compound  space group  case  functional  largest displacement of a host atom [Å]
ordered W₀.₅Mo₀.₅STe  P-6m2  Hᵢ× defect, 24-site supercell  rVV10  0.047
titanium niobium carbide (TiNbC)  P3m1  Nᵢ× defect, 27-site supercell  DFT-PBEsol  0.185
Si₅CGe₄  Cm  Geᵢ× defect, 30-site supercell  DFT-PBEsol  1.462
Ti3Co3Ge2Si  P3  neutral C interstitial, 27-atom cell  DFT-PBEsol  0.412
ordered W₀.₂₅Mo₀.₇₅S₂  P-6m2  Liᵢ× defect, 48-site supercell  PBE+D3(BJ)  1.390
delta-TiH2  Fm-3m  neutral C interstitial, 48-atom cell  DFT-r2SCAN  0.140
spinel CdAl₂O₄  -  Hᵢ× defect, 28-site supercell  DFT-PBE  0.432
ordered Sn₀.₂₅Ge₀.₁₂₅Si₀.₆₂₅  P-42m  Siᵢ× defect, 32-site supercell  DFT-r2SCAN  0.063
titanium germanide (Ti₅Ge₃)  P6₃/mcm  Tiᵢ× defect, 32-site supercell  DFT-PBE  0.254
α-quartz SiO2  P3221  neutral O interstitial, 27-atom cell  DFT (LDA)  0.891
gallium phosphide (GaP)  R-3m  Gaᵢ× defect, 28-site supercell  DFT (LDA)  0.208
M'-type YTaO₄  -  Hᵢ× defect, 24-site supercell  DFT-PBEsol  0.189
Bi₅SbSeTe₅  P3m1  Sbᵢ× defect, 36-site supercell  PBE+D3(BJ)  1.683
GaBAsSb  R3m  V_{As}× defect, 28-site supercell  DFT (LDA)  0.541
MgSiP₂O₈  Amm2  Oᵢ× defect, 24-site supercell  DFT-r2SCAN  0.225
vanadium selenide (VSe₂)  P-3m1  Cuᵢ× defect, 24-site supercell  PBE+D3(BJ)  0.121